[r²SCAN] EuTiN₂ [Pmmn]: reflectivity for light of wavelength 450 nm = 30 %, reflectivity for light of wavelength 550 nm = 26 %, reflectivity for light of wavelength 633 nm = 23 %, reflectivity for light of wavelength 650 nm = 23 %
[r²SCAN] PtAuGa₂ [C2/m]: reflectivity for light of wavelength 450 nm = 56 %, reflectivity for light of wavelength 550 nm = 58 %, reflectivity for light of wavelength 633 nm = 59 %, reflectivity for light of wavelength 650 nm = 58 %
[r²SCAN] ZrPt₃Zn₂ [P3̄m1]: reflectivity for light of wavelength 450 nm = 44 %, reflectivity for light of wavelength 550 nm = 50 %, reflectivity for light of wavelength 633 nm = 58 %, reflectivity for light of wavelength 650 nm = 59 %
[r²SCAN] NbW₃Be₈ [P3m1]: reflectivity for light of wavelength 450 nm = 53 %, reflectivity for light of wavelength 550 nm = 56 %, reflectivity for light of wavelength 633 nm = 58 %, reflectivity for light of wavelength 650 nm = 58 %